- LaPSe in Pnma, no. 62: HSE06 computed bandgap 0.9 eV
- Mg2PtO4 in Imma, no. 74: HSE06 computed bandgap 2.9 eV
- ordered Cs0.5Rb0.5C in Pnma, no. 62: HSE06 computed bandgap 4.7 eV
- Zr2SnSiTe2 in P-4m2: HSE06 computed bandgap 0.0 eV
- C14H13N3OS in P-1, no. 2: HSE06 computed bandgap 3.4 eV
- RbAuPuTe3 in Cmcm, no. 63: r²SCAN+rVV10 computed bandgap 0.0 eV
- Y8CoAg2 in Cm: r2SCAN computed bandgap 0.0 eV
- NH4VO3 in Pbcm, no. 57: HSE06 computed bandgap 4.7 eV
- Ag5Pd2F12 in P-1, no. 2: HSE06 computed bandgap 1.8 eV
- Li4Be3(PO4)3I in P-43n, no. 218: r2SCAN computed bandgap 6.1 eV
- Ca5Pt2Bi in I4/mcm, no. 140: r2SCAN computed bandgap 0.0 eV
- C16H20FeN14S2 in P-1, no. 2: HSE06 computed bandgap 4.1 eV
- ScMnAl in Amm2, no. 38: r2SCAN computed bandgap 0.0 eV
- SrPtN in P42/mmc, no. 131: HSE06 computed bandgap 0.0 eV
- ordered In0.5Al0.5Sb in P-4m2, no. 115: HSE06 computed bandgap 1.3 eV
- K3Ho2ScTe6 in C2/m: HSE06 (remark: 4f levels left out) computed bandgap 1.8 eV
- ErLu2N3 in P-3m1, no. 164: HSE06 (remark: 4f levels left out) computed bandgap 0.9 eV
- TiRh2Cu in P4/mmm, no. 123: r2SCAN computed bandgap 0.0 eV
- CdCrO3 in P-1, no. 2: r²SCAN+U computed bandgap 0.4 eV
- Gd2PCl2 in P-3m1, no. 164: HSE06 computed bandgap 0.0 eV
- LiLaBi in P63/mmc, no. 194: r²SCAN+rVV10 computed bandgap 0.0 eV
- K2LiPSe4 in Fddd, no. 70: HSE06 computed bandgap 2.5 eV
- CaTi2TeO8 in C2/m, no. 12: HSE06 computed bandgap 3.7 eV
- PdPtAuIn in F-43m: HSE06 computed bandgap 0.0 eV
- B3N3Cl6 in R3, no. 146: HSE06 computed bandgap 4.1 eV
- ordered MnAs0.75P0.25 in Pmm2, no. 25: HSE06 computed bandgap 0.0 eV
- CoCr3Te8 in C2/m, no. 12: HSE06 computed bandgap 0.0 eV
- Sc3GeTe2 in C2/c, no. 15: HSE06 computed bandgap 0.0 eV
- LiTlPaS4 in P21/m: HSE06 computed bandgap 0.0 eV
- Cs2CrIF6 in I4/mmm, no. 139: r²SCAN+U computed bandgap 1.4 eV
- C10H13NO5 in P-1, no. 2: HSE06 computed bandgap 5.5 eV
- Y2TiPt9 in P4/mmm: r2SCAN computed bandgap 0.0 eV